Simulation summary

| Crystal | Symmetry | Case | Method | Result | measured |
|---|---|---|---|---|---|
| Ti$_{3}$CuAu$_{2}$ | No. 129 | - | r²SCAN | density ρ 10.41 g/cc; formation energy ΔE$_{cp}$ relative to the most competing phases 32 meV atom⁻¹; energy of cohesion 4.48 eV/atom; density of states at the Fermi level 0.49 per eV per atom | - |
| GdCuMg$_{7}$Hg$_{23}$Te$_{32}$ | No. 8 | - | r2SCAN+rVV10 | density ρ 6.87 g/cc; formation energy ΔE$_{cp}$ relative to the most competing phases 32 meV atom⁻¹; energy of cohesion 2.22 eV/atom | - |
| Mg24Zn4CrV3O32 | C2/m | - | r2SCAN+U | density ρ 4.27 g/cc; formation energy ΔE$_{cp}$ relative to the most competing phases 68 meV atom⁻¹ | - |
| CaSiO$_{3}$ (monocalcium silicate) | No. 63 | - | r²SCAN | density ρ 2.92 g/cc; formation energy ΔE$_{cp}$ relative to the most competing phases 20 meV atom⁻¹; energy of cohesion 6.29 eV/atom | CaSiO3 (wollastonite, P-1): density 2.9 g/cm³ (specific gravity) |
| CaLaAsTe | R3m | - | r2SCAN+rVV10 | density ρ 5.14 g/cc; formation energy ΔE$_{cp}$ relative to the most competing phases 53 meV atom⁻¹; energy of cohesion 4.83 eV/atom | - |
| PtCu$_{2}$Be$_{8}$Zn | No. 160 | - | r²SCAN | density ρ 6.84 g/cc; energy of cohesion 4.05 eV/atom; density of states at the Fermi level 0.144 per eV per atom | - |
| Zn4B6O13 | I-43m | - | r2SCAN+rVV10 | density ρ 4.30 g/cc; formation energy ΔE$_{cp}$ relative to the most competing phases -50 meV atom⁻¹; energy of cohesion 5.90 eV/atom | - |
| HfSi$_{2}$P$_{4}$ | No. 160 | - | r²SCAN | density ρ 4.06 g/cc; formation energy ΔE$_{cp}$ relative to the most competing phases 105 meV atom⁻¹; energy of cohesion 4.63 eV/atom | - |
| Mg$_{3}$In$_{4}$Ga | No. 139 | - | r²SCAN | density ρ 5.54 g/cc; formation energy ΔE$_{cp}$ relative to the most competing phases 51 meV atom⁻¹; energy of cohesion 2.27 eV/atom; density of states at the Fermi level 0.40 per eV per atom | - |
| TaW$_{2}$C$_{3}$ | No. 194 | - | r²SCAN | density ρ 15.27 g/cc; formation energy ΔE$_{cp}$ relative to the most competing phases 107 meV atom⁻¹; energy of cohesion 8.03 eV/atom; density of states at the Fermi level 0.31 per eV per atom | - |
| NaLiLa4Co2O12 | P-1 | - | r²SCAN | density ρ 6.31 g/cc; formation energy ΔE$_{cp}$ relative to the most competing phases 24 meV atom⁻¹; energy of cohesion 5.63 eV/atom | - |
| BaSrSn2Se3S | P21 | - | r²SCAN | density ρ 4.82 g/cc; formation energy ΔE$_{cp}$ relative to the most competing phases 48 meV atom⁻¹; energy of cohesion 4.01 eV/atom | - |
| MgIn2S4 | Fd-3m | - | r2SCAN+rVV10 | density ρ 4.08 g/cc; formation energy ΔE$_{cp}$ relative to the most competing phases -10 meV atom⁻¹; energy of cohesion 3.82 eV/atom | density 4.132 g/cm³ (spinel, X-ray density) |
| AgAl3As2Te2 | P-4m2 | - | r2SCAN+rVV10 | density ρ 4.69 g/cc; formation energy ΔE$_{cp}$ relative to the most competing phases 32 meV atom⁻¹; energy of cohesion 3.66 eV/atom | - |
| Ni$_{2}$SbTe$_{2}$ | No. 194 | - | r²SCAN | density ρ 7.55 g/cc; formation energy ΔE$_{cp}$ relative to the most competing phases -36 meV atom⁻¹; energy of cohesion 3.55 eV/atom; density of states at the Fermi level 0.44 per eV per atom | - |
| Zr$_{2}$Pd$_{9}$Hg | No. 123 | - | r²SCAN | density ρ 11.53 g/cc; formation energy ΔE$_{cp}$ relative to the most competing phases -11 meV atom⁻¹; energy of cohesion 4.72 eV/atom; density of states at the Fermi level 0.27 per eV per atom | - |
| Al$_{8}$Cr$_{3}$Te$_{16}$ | No. 164 | - | r2SCAN+rVV10 | density ρ 4.89 g/cc; formation energy ΔE$_{cp}$ relative to the most competing phases 31 meV atom⁻¹; energy of cohesion 3.49 eV/atom; density of states at the Fermi level 0.17 per eV per atom | - |
| LuSiO$_{2}$N | No. 15 | - | r²SCAN | density ρ 6.60 g/cc; formation energy ΔE$_{cp}$ relative to the most competing phases 35 meV atom⁻¹; energy of cohesion 6.69 eV/atom | - |
| Sc$_{8}$InS$_{4}$ | No. 87 | - | r²SCAN | density ρ 3.72 g/cc; formation energy ΔE$_{cp}$ relative to the most competing phases 81 meV atom⁻¹; energy of cohesion 4.92 eV/atom; density of states at the Fermi level 0.38 per eV per atom | - |
| CdZnHf$_{4}$N$_{3}$ | No. 186 | - | r²SCAN | density ρ 11.94 g/cc; formation energy ΔE$_{cp}$ relative to the most competing phases 129 meV atom⁻¹; energy of cohesion 5.93 eV/atom; density of states at the Fermi level 0.33 per eV per atom | - |
| Cu$_{2}$S (dicopper sulfide) | No. 194 | - | HSE06+D3 | density ρ 6.20 g/cc; formation energy ΔE$_{cp}$ relative to the most competing phases 112 meV atom⁻¹ | density 5.8 g/cm³ (hexagonal chalcocite, pycnometric) |
| KGaSb$_{2}$ | No. 136 | - | r2SCAN+rVV10 | density ρ 4.46 g/cc; energy of cohesion 2.78 eV/atom | - |
| Mg$_{5}$SnV$_{12}$O$_{36}$ | No. 12 | spin-paired calculation | r²SCAN | density ρ 3.88 g/cc; energy of cohesion 5.74 eV/atom | - |
| Li$_{6}$Sr$_{2}$HgO$_{6}$ | No. 148 | - | GGA-PBEsol | density ρ 5.00 g/cc; formation energy ΔE$_{cp}$ relative to the most competing phases 79 meV atom⁻¹ | - |